First-principles data

* amorphous In-Ga-Zn-O (In:Ga:Zn = 1:2:1), O atom (bonded to 3 Ga and 1 Zn; 2.90 Å from the defect) at an O vacancy (charge 0; the missing O was bonded to 3 Ga; nearest metals Ga at 1.6 Å, Ga at 1.8 Å, Ga at 2.4 Å, Zn at 2.7 Å and Ga at 3.5 Å): HSE06 on r2SCAN geometries (remark: such values missed their lab check; a learned potential made the glass) oxygen-17 quadrupolar coupling C_Q 2.89 MHz
* zincblende silicon carbide, Ag-on-Si substitution: DD-RSH-CAM distance between Ag and its nearest neighbor C in the -2 charge state 2.15 angstrom, off-centre displacement of the Ag atom at charge -2 0.01 angstrom
* gaseous SnMe3Et, name: ethyltrimethyltin: ωB97M-V//ωB97X-D3(BJ) cation relaxation energy (E_relaxed − E_neutral geometry) -1.01 eV
* Ga vacancy in freestanding monolayer GaS: rev-vdW-DF2 (remark: such values missed their lab check) (2+/+) thermodynamic transition level above the valence band edge -0.92 eV, (2+/+) thermodynamic transition level below the conduction band edge 3.35 eV, defect level ε(+2/+1) with respect to the vacuum level -7.37 eV, (+/-) thermodynamic transition level above the valence band edge 0.54 eV, (+/-) thermodynamic transition level below the conduction band edge 1.89 eV, defect level ε(+1/-1) with respect to the vacuum level -5.91 eV